Computed values

With the static χ⁽²⁾, static, by perturbation theory, we obtain for orthorhombic C₄N₆ (space group Cmce) a maximum co-polarised NLO coefficient d in the static limit of 0.00 pm/V and a static powder d_eff of 0.00 pm/V.
With r²SCAN, static, by perturbation theory, we obtain for Ge4SiSe6 (space group Cc) a maximum co-polarised NLO coefficient d in the static limit of 29.60 pm/V and a static powder d_eff of 14.61 pm/V.
With r²SCAN, static, by perturbation theory, we obtain for tetragonal Pb₂IClF₂ (space group P4mm) a maximum co-polarised NLO coefficient d in the static limit of 19.53 pm/V and a static powder d_eff of 10.17 pm/V.
With r²SCAN, static, by perturbation theory, we obtain for monoclinic Tl₄As₂S₅ (space group Cm) a maximum co-polarised NLO coefficient d in the static limit of 33.55 pm/V and a static powder d_eff of 22.41 pm/V.
Calculations on α-HgS with r²SCAN, static, by perturbation theory yield a maximum co-polarised NLO coefficient d in the static limit of 21.82 pm/V and a static powder d_eff of 15.06 pm/V.
With the static χ⁽²⁾, static, by perturbation theory, we obtain for Ba3Sc4O9 (space group R-3m) a maximum co-polarised NLO coefficient d in the static limit of 0.00 pm/V and a static powder d_eff of 0.00 pm/V.
With r²SCAN, static, by perturbation theory, we obtain for monoclinic RbNa₂YI₆ (space group C2) a maximum co-polarised NLO coefficient d in the static limit of 1.51 pm/V and a static powder d_eff of 1.02 pm/V.
Calculations on orthorhombic RbZnCl₃ (space group Cmc2₁) with r²SCAN, static, by perturbation theory yield a maximum co-polarised NLO coefficient d in the static limit of 1.11 pm/V and a static powder d_eff of 0.45 pm/V.
With r²SCAN, static, by perturbation theory, we obtain for tetragonal ZnIn₂GeN₄ (space group I4̄2m) a maximum co-polarised NLO coefficient d in the static limit of 6.91 pm/V and a static powder d_eff of 5.06 pm/V.
With r²SCAN, static, by perturbation theory, we obtain for chalcopyrite ZnSiAs2 (space group I-42d) a maximum co-polarised NLO coefficient d in the static limit of 99.32 pm/V and a static powder d_eff of 72.70 pm/V.
Calculations on tetragonal AgHg₂AlS₄ (space group I4̄2m) with r²SCAN, static, by perturbation theory yield a maximum co-polarised NLO coefficient d in the static limit of 40.39 pm/V and a static powder d_eff of 29.57 pm/V.
Calculations on orthorhombic LiBa₂Al(CN₂)₄ (space group P2₁2₁2₁) with r²SCAN, static, by perturbation theory yield a maximum co-polarised NLO coefficient d in the static limit of 0.03 pm/V and a static powder d_eff of 0.02 pm/V.